{"compound": "Zn_6/θ-TaN(0001):NH (1 ML, on the next N sites)", "system": "lowest total energy among the structures sampled, no cluster-surface reaction", "method": "RPBE", "remark": "the same calculation in r2SCAN+rVV10 missed its lab check; an idealized termination", "E_b/n relative to isolated adatoms (positive = attractive) [eV]": 0.07, "ΔE per atom relative to bulk metal [eV]": 0.67, "cohesive energy per atom of the adsorbed cluster, including its bonding to the surface, vs. free atoms (positive = bound) [eV]": 0.07}
{"compound": "amorphous oxide of Ga and Zn in the atomic ratio 1:1", "system": "O atom (bonded to 2 Ga and 2 Zn at 1.86 to 2.22 Å), no defects, quench #7", "method": "LAK on r2SCAN geometries", "remark": "such values missed their lab check; a learned potential made the glass", "oxygen-17 quadrupolar coupling C_Q [MHz]": -2.88}
{"compound": "amorphous InGaZnO_x (In/Ga/Zn molar ratio 3/1/2)", "system": "In atom (neighbours O at 2.10, 2.20, 2.23, 2.24 and 2.25 Å; H at 1.96 Å; nearest metal Zn at 3.08 Å; 1.96 Å from the defect) at an O vacancy with one H 4.4 Å away (charge -1; as H on metal; the missing O was bonded to 3 In; the metals nearest to the vacant site are In at 1.5 Å, In at 2.2 Å, Ga at 2.5 Å, In at 2.7 Å and In at 3.5 Å)", "method": "r2SCAN", "remark": "such values missed their lab check, which had only other elements; a learned potential made the glass; it may ionize in a larger cell; metals trap two of the electrons, and in HSE06 such forms are almost never as stable as charge +1; includes a lasting rearrangement of the glass", "C_Q(¹¹⁵In) [MHz]": -154, "asymmetry parameter η of the electric field gradient tensor": 0.41}
{"compound": "corundum (alumina)", "system": "C-Mg pair (C_O–Mg_Al), charge -1, spin 1, about C1 symmetry, nucleus: Al with 5 O at 1.87 to 2.01 Å and 1 C at 1.90 Å, 1.9 Å from the atom with the most spin", "method": "HSE06", "aluminum-27 nuclear quadrupole coupling eQV_zz/h [MHz]": -13.9, "η_Q": 0.10, "Voronoi spin population of the atom [electrons]": 0.013, "site-projected net spin of s character (PAW sphere) [electrons]": -0.006, "site-projected net spin of p character (PAW sphere) [electrons]": -0.004, "integrated d spin density inside the atomic PAW sphere [electrons]": 0.007}
{"compound": "clean Mo(110) surface", "system": "band of the rock of CH3 bonded to Al (mixed with the rock of CH3 bonded to Al and Mo; the higher in wavenumber of 2 such; one mode per cell) at the reacting site after the step AlHMe2 → AlMe2* + H*, computational cell 1.1 nm² in area", "method": "rev-vdW-DF2", "remark": "such values missed their lab check in r2SCAN+rVV10; the product may have lower forms", "harmonic vibrational wavenumber ν̃ [cm-1]": 671}
{"compound": "MoS2", "system": "recoiling S atom, 2H polytype, bonded to 3 Mo, 150-atom cell at 0 K, at r2SCAN+rVV10's lattice, kicked along [-0.11 -0.89 1 -0.55], 104° from pointing at a bonded neighbour, on a line that passes 1.1 Å from the S atom 4.7 Å ahead, one trajectory after a recoil of 14.3 eV", "method": "r2SCAN molecular dynamics", "PKA kinetic energy at t = 39.93 fs [eV]": 3.97, "PKA kinetic energy at t = 61.12 fs [eV]": 1.29, "PKA kinetic energy at t = 90.46 fs [eV]": 1.49, "PKA kinetic energy at t = 132.38 fs [eV]": 1.28, "PKA kinetic energy at t = 200.55 fs [eV]": 0.40, "PKA kinetic energy at t = 295.64 fs [eV]": 0.54}
{"compound": "2H-aluminum nitride", "system": "C-C pair (C_N–C_N), charge -1, spin 1/2, about Cs symmetry, nucleus: Al with 1 C at 1.91 Å and 3 N at 1.91 to 1.93 Å, 1.91 Å from the atom with the most spin", "method": "DD-PBE0 on HSE06 geometries", "aluminum-27 nuclear quadrupole coupling eQV_zz/h [MHz]": -7.83, "Voronoi spin population of the atom [electrons]": 0.001}
{"compound": "C interstitial near the SiO2/4H-SiC(11-20) interface", "system": "d = 0.7 Å into 4H-SiC (interface 2), q = +2: 1 C + 3 Si bonded, q = -2: 1 C + 3 Si bonded", "method": "HSE06", "remark": "one site in one model; includes a wider rearrangement of the stack; the defect moves or rebonds away from this site; not converged with the cell's size; this method missed its lab check; includes rebonding", "mass-weighted distortion ΔQ (0/-2) [amu^½ Å]": 12.9}
{"compound": "single S atom adsorbed on W(211)", "method": "RPBE", "remark": "the same calculation in r2SCAN+rVV10 missed its lab check on barriers", "minimum activation energy for surface diffusion by hopping [eV]": 0.427, "E_a for hopping along the second-fastest diffusion direction [eV]": 0.519}
{"compound": "Ta2N (ditantalum nitride)", "space_group": "#162", "system": "Ga diffusion via vacancies, on the Ta sublattice, in a pair with one Ta vacancy", "method": "optB86b-vdW on r2SCAN geometries", "remark": "not checked against measurements", "impurity–vacancy binding energy (positive if attractive) [eV]": 0.62}
{"compound": "periclase (magnesium oxide)", "system": "B-vacancy pair (B_Mg–V_Mg), charge 0, spin 1/2, about Cs symmetry, nucleus: B with 3 O at 1.39 to 1.45 Å and 2 Mg at 2.40 Å, part of the defect, 3.34 Å from the atom with the most spin", "method": "DD-PBE0 on HSE06 geometries", "remark": "HSE06, which gave the structure, may spread the hole too far", "¹¹B isotropic HFCC [MHz]": -0.78, "A_dip(¹¹B) (A∥ = A_iso + 2A_dip) [MHz]": 0.61, "nuclear quadrupole coupling constant of ¹¹B [MHz]": 3.54, "Voronoi spin population of the atom [electrons]": -0.001}
{"compound": "chlorinated monoclinic HfO2(-111) with 2.3 terminal and 6.9 bridging Cl per nm²", "system": "one impact of a neutral 50 eV Ar atom, normally incident, offset 0.1 Å from the centre of the widest interatomic gap at the top, straight-line path 0.14 Å from the O 0.6 Å below the top and 1.89 Å from the Hf 0.1 Å below the top, T_s = 0 K", "method": "r2SCAN+rVV10 on r2SCAN geometries", "remark": "not checked against measurements; the slab is thin for this impact; one trajectory, not a mean", "net energy change after the Ar impact: relaxed slab with the Ar plus whatever left it at rest, minus pristine slab plus free Ar [eV]": 6.20}
{"compound": "the reaction Ni(dmap)2* → Ni(CH3N(CH3)CH2C(CH3)O)(dmap)* + H* on Ni/Si-terminated NiSi(111) precovered with 7.8 Ni per nm²", "system": "1.54 nm² cell, dmap: 1-dimethylamino-2-propoxide", "method": "r2SCAN+rVV10//rev-vdW-DF2", "remark": "the same calculation in rev-vdW-DF2 missed its lab check on clean surfaces' barriers; the barrier may be too high, as the path starts above the reactants' lowest state", "forward activation barrier from the adsorbed reactant [eV]": 1.16, "transition-state energy relative to the gas-phase reactant [eV]": -2.47}
{"compound": "OH/H-terminated Ge(100)-(2×1) (one of each per dimer, all OH on the same side of the dimer row)", "system": "surface Ge atom (bonded to O and 2 Ge, and to F of the adsorbate; 1.5 Å below the adsorbate-free surface's top heavy atom) beside reacted F2 (split into 2 × F (on Ge)), areal coverage of 0.78 per square nanometer", "method": "r2SCAN ΔSCF on r2SCAN+rVV10 geometries", "remark": "a 3p hole stands in for the 3d one; other products may be lower", "Ge 3d5/2 binding energy (referenced to the vacuum level of the adsorbate-free surface, calibrated to one measured line) [eV]": 35.03, "Ge 3d5/2 BE shift from the substrate signal [eV]": 1.18, "Ge 3d5/2 BE shift from the substrate line (initial-state part only) [eV]": 0.59, "final-state component of the Ge 3d5/2 CLS (referenced to the substrate line) [eV]": 0.59}
{"compound": "the reaction CHCHCCHO* → CHCHCCH* + O* on Ir(100)", "method": "rev-vdW-DF2", "remark": "this method missed its lab check; the barrier may be too low, as DFT didn't follow the whole path", "forward activation barrier from the adsorbed reactant [eV]": 1.12}
{"compound": "C2H4* → CH2CH* + H* on the Al-terminated Ni2Al3(10-11) surface", "method": "r2SCAN+rVV10//rev-vdW-DF2", "remark": "the same calculation in rev-vdW-DF2 missed its lab check", "forward activation barrier from the adsorbed reactant [eV]": 1.41, "transition-state energy relative to the gas-phase reactant [eV]": -0.36}
{"compound": "amorphous oxide of In and Ga in the atomic ratio 1:2", "system": "Ga atom (bonded to 4 O; 2.65 Å from the defect) at interstitial H (charge -1; as a hydroxyl; nearest metals Ga at 2.3 Å, Ga at 2.5 Å, Ga at 2.5 Å, Ga at 2.6 Å and In at 3.0 Å)", "method": "r2SCAN", "remark": "such values missed their lab check; a learned potential made the glass; metals trap two of the electrons, and in HSE06 such forms are almost never as stable as charge +1; includes a lasting rearrangement of the glass; the sign means little, as η is near 1", "⁷¹Ga quadrupolar coupling constant C_Q [MHz]": -24.6, "asymmetry parameter η of the electric field gradient tensor": 0.95}
{"compound": "(110) SrTiO3/SrZrO3 perovskite SL", "system": "m = 3, n = 1 alternating cation planes, zero-stress cell, space group P21, pseudocubic axes with a ≤ b, one domain, 0 K, fixed strain", "method": "LDA", "remark": "the same calculation in r2SCAN+rVV10 missed its lab check; the cell is polar, so this may be a frozen ferroelectric's response; omits the quantum motion that keeps real SrTiO3 non-polar", "lowest principal static k-value": 53.1, "intermediate principal static dielectric constant": 78.8, "max. principal static k-value": 119}
{"compound": "amorphous GeSe2", "system": "one triplet O2 molecule, at one cell's bottleneck, centred 2.06 Å from the nearest atom of the undisturbed glass, closest contact O to Se 2.94 Å", "method": "transition-state theory on r2SCAN+rVV10", "remark": "not checked against measurements; a learned potential made the glass; the search can miss sites where the gas takes an electron or reacts; uncertain by an order of magnitude or more; a real film may be far more permeable", "log10(P in mol/m/s/Pa) for the given cell, dilute-gas regime, 25 °C": -22.3, "log10(P in mol/m/s/Pa) for the given cell, dilute-gas regime, 200 °C": -19.4, "log10(P in mol/m/s/Pa) for the given cell, dilute-gas regime, 400 °C": -17.8}
{"compound": "Si(CH3)3(N(C(CH3)(NCH3))(CH3))* → Si(CH3)2(N(C(CH3)(NCH3))(CH3))* + CH3* on the (0001) surface of cobalt", "method": "RPBE//rev-vdW-DF2", "remark": "not checked against measurements", "reaction energy with each species adsorbed separately [eV]": -0.70}
{"compound": "aqueous cleavage of the Si-Si bond of SiH3-SiH3 (a cluster model of silicon) by F⁻", "system": "no added explicit water, 1 mol L⁻¹ etchant, associative reaction path", "method": "ωB97M-V/C-PCM//B3LYP-D4", "remark": "this method missed its lab check; no saddle was found, so a constrained structure stands in for it; in ωB97M-V/SMD it lies below a neighboring minimum, so is no barrier from that side; with so few waters the separated reactants lie too high, so the etchant seems too reactive", "G_rel of the second TS (Si–Si bond rupture, 25 °C, zero at the isolated reactants) [kJ mol⁻¹]": 4.6}
{"compound": "gaseous VCp(OH)", "system": "name: (cyclopentadienyl)(hydroxo)vanadium", "method": "r2SCAN-D4//ωB97X-D3(BJ)", "remark": "not checked against measurements; the ion is at best metastable", "adiabatic electron affinity [eV]": -0.08, "vertical electron detachment energy of the anion [eV]": 0.49}
{"compound": "the gas-phase oxidative addition RuCl4 + N2H4 → Ru(NH2)2Cl4", "method": "PW6B95-D3(BJ)//ωB97X-D3(BJ) (ωB97X-V for some structures)", "remark": "the same calculation in ωB97M-V missed its lab check on activation energies; DFT didn't confirm the whole path; a ground state's spin is unsure; spin-contaminated; a lower saddle may exist", "enthalpy of the singlet transition state for step 1 of 2 relative to the separated reactants at 298 K [kJ mol⁻¹]": -80.5}
{"compound": "cobalt substituting for silicon at the (211) twin boundary in C11b MoSi2", "system": "substitutional at the most open Si site, one solute per 0.85 nm²", "method": "r2SCAN", "remark": "not checked against measurements", "E_seg relative to a substitutional site in bulk MoSi2 (negative if bound) [eV]": -1.32}